Within PET-OMAD-S (machine-learned potential), TaNb4VN6 (Amm2) is found to have a volume of 10.1 Å³ per atom.
Al substituting for Ge (site 2 of 3) in W4Ge3Si5 (Amm2) (1 in 6) was studied in r²SCAN, where its substitution energy equals -0.79 eV.